Si2H6 adsorbed at the bare (100) facet of TiN, intact molecule, surface coverage 0.86 nm^-2 by RPBE -> d_min(Si_ads-N_surf) 1.79 Å
SiH2(NHtBu)2 adsorbed on bare cubic TaN(100), distorted, intact molecule, surface coverage 0.65 nm^-2 by rev-vdW-DF2 (remark: the thin slab distorts; the surface is metastable, as it has a lower form) -> d_min(Si_ads-N_surf) 1.75 Å